formula, symmetry, method, result
F6RuTlZn, "Imma, no. 74", r2SCAN, E_hull 44 meV/atom; cohesive energy per atom 3.81 eV atom⁻¹; density 5.74 g cm⁻³; energy of formation including the spin-orbit interaction -2.107 eV atom⁻¹
AlP2Ta5, "I4/mcm, no. 140", r2SCAN, reflectivity at 450 nm 49 %; reflectivity at 550 nm 55 %; reflectivity at 633 nm 55 %; reflectivity at 650 nm 54 %